DFT results

Calculations on a zinc dopant on a molybdenum site in Mo2Ga2C (#194) (1 in 16) with HSEsol yield a near-Fermi-level density of states (DOS, window half-width ≈ 0.4 eV) of 0.249 states/eV per atom.
With DFT-HSE06, we obtain for Ni3P (P1) a near-Fermi-level density of states (DOS, window half-width ≈ 0.4 eV) of 0.361 states/eV per atom.
Calculations on Y2AlGaO6 (#14) with MACE-MPA-0+D3(BJ) (machine-learned potential) yield a Hill shear modulus of 100.1 GPa, a VRH-averaged elastic modulus E of 256.0 GPa, a highest phonon frequency at q = 0 for the cell used in the calculation of 691.5 cm-1, an energy relative to the composition-weighted average of YGaO3 and YAlO3 in their Pnma forms of 3.712 meV per atom, a ν (Hill average) of 0.278 and a polycrystalline longitudinal elastic wave velocity vl of 7.540 km/s.
With DFT (LDA), we obtain for an arsenic dopant on a gallium site in V2GaC MAX phase (1 in 8) a near-Fermi-level density of states (DOS, window half-width ≈ 0.4 eV) of 0.614 states/eV per atom.
With rVV10, we obtain for Sn2GeS2Se4 (#12) a Hill shear modulus of 16.63 GPa, a VRH-averaged elastic modulus E of 43.33 GPa and a ν (Hill average) of 0.303.
Calculations on Ti4RhPd (#123) with DFT-r2SCAN yield a near-Fermi-level density of states (DOS, window half-width ≈ 0.4 eV) of 0.651 states/eV per atom.
With HISS, we obtain for a (10-10) film of Pd4Cu3Ga2 (about 7 Å thick (on the ordered crystal's own axes)) a near-Fermi-level density of states (DOS, window half-width ≈ 0.2 eV) of 0.242 states/eV per atom.
With DFT-PBEsol, we obtain for a tellurium dopant on a sulfur site (4-fold site) in V3S4 (#176) (1 in 16) a near-Fermi-level density of states (DOS, window half-width ≈ 0.4 eV) of 0.584 states/eV per atom.